ωB97M(2)//PBE0-D3(BJ) gives the gas-phase reaction Be(OEt)2 → Be(OH)(OEt) + C2H4 (remark: not checked against measurements) an enthalpy change of the reaction at 298 K of 51.2 kJ/mol.

r²SCAN+rVV10//PBE0-D3(BJ) predicts that the gas-phase reaction Al(N(CH3)2)2(acac) → Al(N(CH3)2)(CH3N)(acac) + CH3 (acac: acetylacetonate) (remark: not checked against measurements) has a molar reaction enthalpy at 298 K of 329.6 kJ/mol.

r²SCAN-D4//ωB97X-D3(BJ) predicts that the formation of W(N(CH₃)₂)Cl₅ and SiH₃Cl from WCl₆ and SiH₃N(CH₃)₂ by gas-phase ligand exchange (remark: not checked against measurements) has a ΔH of reaction at 298 K of -73.8 kJ/mol.

PBE0-D3(BJ) gives the gas-phase reaction MoCpMe(CO)3 + SiH4 → MoCpH(CO)3 + SiH3Me (remark: not checked against measurements) an enthalpy change of the reaction at 298 K of -81.9 kJ/mol and a ΔS_rxn at 298 K and 1 bar of 29 J/(mol K).

r²SCAN-D4//ωB97X-D3(BJ) gives the gas-phase reaction MoOF4 + HOSiH2OSiH2OH → MoO(OSiH2OSiH2OH)F3 + HF (second reactant: a molecular model of a pair of neighbouring silanols; surface modeled: silica) (remark: not checked against measurements; the new group bends back onto the metal, which a surface may not allow) a ΔH of reaction at 298 K of -36.8 kJ/mol.

PW6B95-D3(BJ)//ωB97X-D3(BJ) gives the gas-phase reaction Ru(C2H5)Cp(CO) + SiH3NHSiH3 → RuH(N(SiH3)2)(C2H5)Cp(CO) (second reactant: a molecular model of an imide bridge; surface modeled: silicon nitride) (remark: not checked against measurements; a species has a lower, rearranged form) a ΔH of reaction at 298 K of 44.5 kJ/mol.

r²SCAN-D4//PBE0-D3(BJ) predicts that the gas-phase reaction Ru(dmpd)2 → Ru(CH3C(CH2)CHC(CH2)CH2) + Hdmpd (Hdmpd: 2,4-dimethyl-1,3-pentadiene, dmpd: 2,4-dimethylpentadienyl) (remark: not checked against measurements) has a molar reaction enthalpy at 298 K of 401.3 kJ/mol.

ωB97M-V//PBE0-D3(BJ) gives the gas-phase reaction Y(NEt2)3 + NH3 → Y(NH2)(NEt2)2 + HNEt2 (remark: not checked against measurements) an enthalpy change of the reaction at 298 K of 9.5 kJ/mol, a Gibbs free energy change of the reaction at 298 K and 1 bar of -11 kJ/mol, a Gibbs free energy change of the reaction at 500 K and 1 bar of -26 kJ/mol and a Gibbs free energy change of the reaction at 700 K and 1 bar of -41 kJ/mol.